Simulation summary

PBE+D3 run on Al2PAs in Cm, (010) face, 7.9 Å slab (remark: doubtful: it includes the strain energy of another functional's geometry) finished: γ_surf = 1.0 J/m2
r²SCAN+rVV10 run on TiSi3O8 in Immm finished: hole effective mass (harmonic mean over directions) = 1.414 m₀
DFT (r2SCAN) run on Ni3In2Bi2 in C2/m, (001) face, 5.1 Å slab finished: mean density of states in a window of roughly ±0.2 eV centred on E_F = 0.523 states/eV per atom
DFT (r2SCAN) run on Hf3Zr2N5 in C2/m, neutral vacancy on the N sublattice (next to 5 Hf and 1 Zr), 30-atom supercell finished: mean density of states in a window of roughly ±0.4 eV centred on E_F = 0.326 states/eV per atom
DFT-PBE run on SiGe7 in Cm finished: mean density of states in a window of roughly ±0.4 eV centred on E_F = 0.059 states/eV per atom
DFT-PBE run on CaHF in F-43m, (110) face, 5.7 Å slab finished: calculated E_g^dir = 4.161 eV
DFT-PBEsol run on MgO2 in R-3m finished: E_f = -1.7 eV per atom [lab value: MgO2 (Pa-3): formation enthalpy = -148.9 kcal/mol (298 K)]
PBE+U run on cubic KMnF3, Cu-on-Mn substitution, 25% Cu-doped (remark: not the ground state) finished: net spin magnetisation per cell = 14 μB, max. atomic spin moment m_s = 4.390 μB
rVV10 run on WMoS2Te2 in Cm, 2D sheet, layer count 1 finished: energy of cleavage = 0.4 J/m2
PBE+D3(BJ) run on GeP in C2/m, 2D sheet, thickness of 3 layers finished: average nearest-neighbor distance = 2.363 Å, distance between the outermost atomic planes = 16.92 Å, average interlayer spacing = 5.999 Å
DFT-PBEsol run on rutile-type CaBr2, neutral interstitial Cu, 24-atom supercell finished: net spin magnetisation per cell = 1 μB, max. atomic spin moment m_s = 0.183 μB
DFT-PBEsol run on SnGe5N8 in I-4 finished: crystallographic density D_x = 5.930 g/cm³, average nearest-neighbor distance = 1.857 Å, cell length a = 6.906 Å, cell length c = 6.974 Å, average distance between Sn and its 4 nearest neighbours = 2.004 Å, average distance between Ge and its 4 nearest neighbours = 1.860 Å
DFT-PBEsol run on Ga2Al3AsSb4 in Cm, neutral Ga vacancy (next to 4 Sb), 30-atom cell finished: average outward breathing displacement of the defect's nearest neighbours = -0.388 Å, maximum atomic displacement in the host lattice = 0.455 Å
MACE-MPA-0 (machine-learned potential) run on AuAg3 in R-3m, (11-20) face, 7.2 Å slab finished: γ_surf = 0.8 J/m2
mBJ run on Mg6S5Se in P3m1, Sb-on-Se substitution, on 1 of 4 sublattice sites (remark: doubtful: the moment doesn't fit the electron count, so bands are partly filled on this k-mesh) finished: net spin magnetisation per cell = 0.778 μB, max. atomic spin moment m_s = 0.254 μB
HSEsol run on β-Si3N4, (0001) face, 7.3 Å slab finished: VBM depth below vacuum = 6.7 eV
vdW-DF-cx run on alpha-MoB2 in P6/mmm, (11-20) surface, 9.1 Å film (remark: doubtful: it includes the strain energy of another functional's geometry) finished: γ_surf = 2.7 J/m2
DFT-PBEsol run on MoFe2B4 in Immm, neutral vacancy on the B sublattice (9-fold site), 35-site supercell, all Δμ = 0 relative to the elemental phases finished: defect formation energy = 1.5 eV
PBE+D3 run on GaAlO3 in R-3 finished: E_f = -2.5 eV per atom
PET-MAD-S 1.6 (machine-learned potential) run on TiNbSi4 in Pmma, (100) face, 5.4 Å slab finished: γ_surf = 1.9 J/m2
revPBE+D3(BJ) run on Ga2PAs in Pmn21, (100) face, 5.9 Å slab finished: γ_surf = 1.0 J/m2
DFT (LDA) run on WNbSi4 in C2/m finished: mean density of states in a window of roughly ±0.4 eV centred on E_F = 0.269 states/eV per atom
r²SCAN+D3(BJ)-ATM run on YScTa2O8 in P2 finished: E_f = -3.5 eV per atom
PBE+D3(BJ) run on WMo2ReS8 in Pm finished: E_f = -0.8 eV per atom
AM05 run on tetragonal WSi2, (101) face, 14.9 Å slab finished: E_vac − E_F = 4.9 eV [lab value: WSi2 (I4/mmm): work function = 4.7 eV (300 K)]
PET-OMat-S (machine-learned potential) run on Mo2Co in I4/mcm finished: G_VRH = 92.62 GPa, modulus of elasticity (Hill average) = 246.5 GPa, elastic stiffness coefficient c11 = 351.6 GPa, elastic stiffness coefficient c12 = 201.3 GPa, elastic stiffness coefficient c13 = 177.6 GPa, elastic stiffness coefficient c33 = 369.5 GPa
PBEsol+D3(BJ) run on Ga2AlP2As in P3m1, Ge-on-Al substitution, on 1 of 4 sublattice sites finished: substitution energy E_sub = 1.5 eV
DFT-PBEsol run on FeNiI2Br2, 2D sheet finished: mean density of states in a window of roughly ±0.4 eV centred on E_F = 0.719 states/eV per atom, spin polarisation of the electronic states near the Fermi level = -71.00 %, max. atomic spin moment m_s = 3.359 μB
DFT (r2SCAN) run on Ag3CuSn2 in Immm, (010) face, 8.4 Å slab finished: E_vac − E_F = 4.4 eV
DFT (r2SCAN) run on KCNS in Pbcm, (010) surface, 16.4 Å film finished: electron affinity = 1.6 eV
HSEsol run on Sb2S3 in R-3m, sheet, 1 layer finished: calculated electronic band gap = 1.1 eV [lab value: bulk Sb2S3 (stibnite, Pnma): band gap = 1.72 eV]
DFT-PBE run on Mg2CdZnO4 in Amm2, (010) surface, 12.0 Å film finished: γ_surf = 0.9 J/m2